Task: estimate the DFT-r2SCAN result for a neutral Ni vacancy in MnNi2Al4 (space group R-3m) (28-atom cell).
Answer: mean radial shift ⟨Δr⟩ of the defect's first neighbours (negative if inward) -0.010 Å and maximum change in position of a host atom 0.091 Å